crystal & space group & functional & ΔE$_{mix}$ vs. P-3m1 SrZn$_2$Sb$_2$ and P-3m1 SrZn$_2$As$_2$ [meV atom⁻¹] \\
\hline
Sr$_3$Zn$_6$SbAs$_5$ & No. 157 & GGA-PBEsol & 8.629 \\